Simulation summary

TiSiN<sub>2</sub>O (Cc, #9) was studied in mBJ, where its theoretical band gap equals 3.11 eV.